Computed values

harmonic transition-state theory on optB88-vdW//rev-vdW-DF2 predicts that CH3CHCH2(a) → CH2CHCH2(a) + H(a) on the Ir(211) surface with a preadsorbed oxygen density of 3.7 atoms/nm² (in-plane cell area 1.09 nm²) (remark: the same calculation in rev-vdW-DF2 missed its lab check on clean surfaces' barriers; the barrier may be too high, as the path starts above the reactants' lowest state) has a lg(k_fwd/s⁻¹) at 200 °C of 6.9, a lg(k_fwd/s⁻¹) at 300 °C of 7.8, a lg(k_fwd/s⁻¹) at 400 °C of 8.5 and a log₁₀(k_−1/s⁻¹), reverse step, per site with θ = 1 for each reacting adsorbate, T = 300 °C of 5.7.
harmonic transition-state theory on rev-vdW-DF2 gives the elementary step Mo(NH)F4* → Mo(HF)NF3* on β-Mo2N(001) with Mo/N termination (remark: this method missed its lab check on barriers) a lg(k_fwd/s⁻¹) at 200 °C of 1.7, a lg(k_fwd/s⁻¹) at 300 °C of 3.7, a lg(k_fwd/s⁻¹) at 400 °C of 5.1 and a 300 °C reverse rate constant, log10(k/s⁻¹) of 12.4.
harmonic transition-state theory on rev-vdW-DF2 gives the reaction Ti(CH3CH(CH3)O)* → Ti(CH3C(CH3)O)* + H* on N/Ti-terminated TiN(100) (remark: this method missed its lab check on barriers; the barrier may be too low, as DFT didn't follow the whole path) a lg(k_fwd/s⁻¹) at 200 °C of 5.1, a lg(k_fwd/s⁻¹) at 300 °C of 6.6, a lg(k_fwd/s⁻¹) at 400 °C of 7.7 and a log₁₀(k_−1/s⁻¹), reverse step, per site with θ = 1 for each reacting adsorbate, T = 300 °C of 13.1.
harmonic transition-state theory on r²SCAN+rVV10//rev-vdW-DF2 gives the reaction CH3CH2OH* + Cl* → CH3CH2O* + HCl* on the W(110) surface (remark: the same calculation in rev-vdW-DF2 missed its lab check on barriers; a lower path, on which other bonds change too, may exist) a 200 °C forward rate constant per site at unit coverages, log10(k/s⁻¹) of -1.4, a 300 °C forward rate constant per site at unit coverages, log10(k/s⁻¹) of 1.3, a 400 °C forward rate constant per site at unit coverages, log10(k/s⁻¹) of 3.2 and a log₁₀(k_−1/s⁻¹), reverse step, per site with θ = 1 for each reacting adsorbate, T = 300 °C of 7.7.
harmonic transition-state theory on r²SCAN+rVV10//rev-vdW-DF2 gives the reaction Ru(CH2CHCHCH2)(PhEt)* → Ru(CH2CHCHCH2)* + PhEt* on Ru(10-15) (PhEt: ethylbenzene) (remark: the same calculation in rev-vdW-DF2 missed its lab check on barriers; the path may rise further; only an estimate, as no saddle converged) a lg(k_fwd/s⁻¹) at 200 °C of 11.3, a lg(k_fwd/s⁻¹) at 300 °C of 11.4, a lg(k_fwd/s⁻¹) at 400 °C of 11.6, a log₁₀(k_−1/s⁻¹), reverse step, per site with θ = 1 for each reacting adsorbate, T = 300 °C of -3.8 and a log10 of the reactive sticking coefficient at 300 °C of 0.0.
harmonic transition-state theory on r²SCAN+rVV10//rev-vdW-DF2 predicts that the reaction AlCl3* + CuI* → AlCl3I* + Cu* on the Al-terminated θ-CuAl2(001) surface (remark: the same calculation in rev-vdW-DF2 missed its lab check on barriers) has a 200 °C forward rate constant per site at unit coverages, log10(k/s⁻¹) of 4.8, a 300 °C forward rate constant per site at unit coverages, log10(k/s⁻¹) of 6.0 and a 400 °C forward rate constant per site at unit coverages, log10(k/s⁻¹) of 6.9.
harmonic transition-state theory on optB88-vdW//rev-vdW-DF2 predicts that SiH4* + Cl* → SiH3* + HCl* on Si-terminated TaSi2(10-12) (remark: the same calculation in rev-vdW-DF2 missed its lab check on barriers; only an estimate, as no saddle converged) has a 200 °C forward rate constant per site at unit coverages, log10(k/s⁻¹) of -2.8, a 300 °C forward rate constant per site at unit coverages, log10(k/s⁻¹) of 0.2, a 400 °C forward rate constant per site at unit coverages, log10(k/s⁻¹) of 2.3 and a log₁₀(k_−1/s⁻¹), reverse step, per site with θ = 1 for each reacting adsorbate, T = 300 °C of 6.2.
harmonic transition-state theory on RPBE//rev-vdW-DF2 gives the reaction Mo((CH3)3CN)* + O* → Mo(CH3C(CH2)(CH3)N)* + OH* on Mo(111) a 200 °C forward rate constant per site at unit coverages, log10(k/s⁻¹) of 2.7, a 300 °C forward rate constant per site at unit coverages, log10(k/s⁻¹) of 4.4, a 400 °C forward rate constant per site at unit coverages, log10(k/s⁻¹) of 5.7 and a log₁₀(k_−1/s⁻¹), reverse step, per site with θ = 1 for each reacting adsorbate, T = 300 °C of 8.1.